crystal, space group, system, theory, result
KCu2S2, Pnnm, -, DFT-r2SCAN, magnetic moment per atom 0.00 Bohr magnetons per atom
monoclinic Si₂OCl₂, C2/m, start: r²SCAN, G0W0 from r2SCAN, "min. E_g^dir (G0W0, r2SCAN start) 2.77 eV; offset of the smallest direct gap above the band gap in G0W0 starting from r2SCAN 0.00 eV"
tetragonal Rb₂SrSb₂O₇, I4/mmm, -, DFT-HSE06, calculated E_gap 2.10 eV
PoS2, P-3m1, -, r2SCAN+D4, min[E_VB1(k) − E_VB2(k)] for the top two valence bands near the VBM 0.77 eV; lowest hole effective mass in any crystal direction 0.61 m₀; effective hole mass m_h* along the direction of largest mass 0.69 m₀; splitting between the top two valence bands at the VBM 0.88 eV
trigonal Sn₅Te₄, P3̄m1, -, DFT-r2SCAN, magnetic moment per atom 0.00 Bohr magnetons per atom
tetragonal ThAsPo₃, P4/nmm, -, "r2SCAN+rVV10, from the optical spectrum", Drude plasma energy ħω_p 5.82 eV
monoclinic niobium dioxide fluoride, Cc, -, r2SCAN+rVV10, volume per atom 13.9 Å³/atom
tetragonal lithium selenogallate, I4̄2d, -, r2SCAN+rVV10, formation enthalpy -1.04 eV atom⁻¹